Computed values

formula	symmetry	system	method	remark	result
ordered Mg0.75Zn0.25S0.75Se0.25	Pm, monoclinic	-	DFT (r2SCAN)	-	mean Mg-site bond distance (CN = 4) 2.467 Å
PdAuSn8	C222, orthorhombic	-	PET-OMat-S (machine-learned potential)	without LO-TO splitting	highest Γ-point phonon frequency 148 1/cm
CaCuP	P63/mmc, hexagonal	-1.5% [0001] uniaxial strain	DFT (r2SCAN)	-	volume 18.1 Å^3/atom
Cr2CN	P-6m2, hexagonal	-	DFT (PBE)	-	volume 8.2 Å^3/atom